Computed values

MoHO₂F on the (110) surface of molybdenum by rev-vdW-DF2 → shortest bond from adsorbate Mo to surface Mo 2.48 Å, shortest bond from adsorbate H to surface Mo 1.97 Å, shortest bond from adsorbate O to surface Mo 2.10 Å, Mo-F bond length within the adsorbate 1.90 Å, Mo-H bond length within the adsorbate 1.92 Å, longest Mo-O bond length within the adsorbate 2.24 Å